| compound | case | method | remark | result |
|---|---|---|---|---|
| Cl on O's site in amorphous Ga2O3 | at an O site originally bonded to Ga at 1.81 Å, Ga at 1.89 Å, Ga at 1.90 Å, Fermi level at the conduction band minimum, against ½Cl2 and ½O2 | r²SCAN | a learned potential made the glass; not checked against measurements; one site in one model; the ion has left its site, so it's more like an interstitial near a neutral vacancy | ΔEf (charge -1) 2.92 eV |
| B2 on Ni-terminated δ-Ni2Si(100), axes b < a < c | - | RPBE//rev-vdW-DF2 | the same calculation in rev-vdW-DF2 missed its lab check | reaction energy of formation from gaseous BH3 and gaseous H2 -0.65 eV |
| CH2C(O)CHCCH adsorbed on the Al/Ir termination of IrAl(110) | - | optB88-vdW//rev-vdW-DF2 | the same calculation in rev-vdW-DF2 missed its lab check | formation energy relative to CH4(g), H2O(g) and H2(g) 5.11 eV |
| PH2(ads) on Rh(211) | - | optB88-vdW//rev-vdW-DF2 | the same calculation in rev-vdW-DF2 missed its lab check; some starts fell apart, so it may be short-lived | reaction energy of formation from gaseous PH3 and gaseous H2 -2.07 eV |
| F_O in amorphous In-Ga-Zn-O (In:Ga:Zn = 1:4:1) | mean over sites, Fermi level at the conduction band minimum, against ½F2 and ½O2 | r²SCAN | a learned potential made the glass; not checked against measurements | ΔEf (charge +1) -0.63 eV |
| adsorbed SiI on Si-terminated TaSi2(10-12) | - | r2SCAN+rVV10//rev-vdW-DF2 | the same calculation in rev-vdW-DF2 missed its lab check | formation energy relative to SiH4(g), HI(g) and H2(g) -1.70 eV |
| MoCp(CO)(NO) adsorbed on Mo(110) | - | rev-vdW-DF2 | this method missed its lab check | formation energy relative to Mo(s), CH4(g), H2O(g), NH3(g) and H2(g) 4.82 eV |
| Al(N(CH3)2) adsorbed on Al/Ni-terminated NiAl(110) precovered with 6.4 O per nm² | 0.94 nm² cell | RPBE//rev-vdW-DF2 | the same calculation in rev-vdW-DF2 missed its lab check on clean surfaces; the search may have missed a lower arrangement of the layer | ΔEf [Al(s), CH4(g), NH3(g), H2(g) reference] 0.82 eV; adsorption energy relative to that on the clean surface (positive = destabilized) -0.60 eV |